epsilon1-Cu₃Ge [Pmmn, #59] was studied in r²SCAN, where its crystal density equals 8.84 g/cm³, its energy above the convex hull of competing phases equals 15 meV per atom, its cohesive energy of the solid equals 3.88 eV per atom and its density of states at the Fermi level equals 0.26 per eV per atom. Within r²SCAN, GeO₂ [Ia-3d, #230] is found to have a G of 27 GPa and an elastic modulus of 73 GPa. In the lab, GeO2 (amorphous, vitreous) shows a Young's modulus of 43.3 GPa (298 K). In the lab, GeO2 (rutile, P42/mnm) shows a shear modulus of 150.9 GPa (293 K, Hill average of single-crystal elastic constants, ultrasonic pulse). Within HSE06, Sr₂Zr₂V₂O₁₁ [R32, #155] is found to have a computed band gap of 4.3 eV. Within r2SCAN+rVV10, the antiperovskite La₃PbC (1 0 0) surface is found to have a surface formation energy of 0.9 J/m². Within r2SCAN+rVV10, Pr₂TeSe₂ [I-42d, #122] is found to have an average volume per atom of 29 Å³ per atom. Within r2SCAN+U, scaled to measurement, scheelite CaWO₄ is found to have a Mn²⁺ luminescence energy from r2SCAN+U of 2.30 eV. CuInI₂ [I-42d, #122] was studied in HSE06+D3, where its computed band gap equals 1.9 eV. SrCa4O5 [C2/m] was studied in r²SCAN, where its ion-clamped dielectric constant (r²SCAN) equals 3.53. Within HSE06, BaCu₆HgIn₆O₁₄ [R-3, #148] is found to have a computed direct band gap of 1.93 eV, a crystal density of 6.59 g/cm³ and an energy above the convex hull of competing phases of 52 meV per atom. Within r²SCAN, RhPd₂As₆ [P2₁/c, #14] is found to have a G of 64 GPa and an elastic modulus of 164 GPa. Ba₄Ti₁₁O₂₆ [P1, #1] was studied in r2SCAN+rVV10, where its crystal density equals 4.69 g/cm³, its energy above the convex hull of competing phases equals 26 meV per atom and its cohesive energy of the solid equals 6.77 eV per atom. Within r²SCAN, the (100) surface of MoFeGe [F-43m] (no spin) is found to have a surface formation energy of 3.0 J/m².